monoclinic MoO3 (space group Pc), temperature: 300 by r2SCAN meta-GGA -> κL along c at 300 K (r2SCAN-BTE) 3.55 W/mK
monoclinic Rb2CdZn2GeTe6 (space group C2/c), temperature: 300 by r2SCAN meta-GGA -> κL along c at 300 K (r2SCAN-BTE) 0.21 W/mK
Ag3Sc2V3O12 (space group Ia-3d), temperature: 300 by r2SCAN meta-GGA -> κL along c at 300 K (r2SCAN-BTE) 1.18 W/mK
orthorhombic La2GaSbO7 (space group Imma), temperature: 300 by r2SCAN meta-GGA -> κL along c at 300 K (r2SCAN-BTE) 3.02 W/mK
orthorhombic MgB2C2 (space group Cmce), temperature: 300 by r2SCAN meta-GGA -> κL along c at 300 K (r2SCAN-BTE) 10.74 W/mK, lattice thermal conductivity enhancement on isotopic purification at 300 K (r2SCAN) 12.0 %
trigonal Y2O2Se (space group P-3m1), temperature: 300 by r²SCAN+rVV10 -> κL along c at 300 K (r2SCAN-BTE) 15.14 W/mK
orthorhombic LiSi3As3 (space group Pbam), temperature: 300 by r²SCAN+rVV10 -> κL along c at 300 K (r2SCAN-BTE) 20.46 W/mK
tetragonal CdIn2SnP4 (space group I-4), temperature: 300 by r²SCAN+rVV10 -> κL along c at 300 K (r2SCAN-BTE) 24.21 W/mK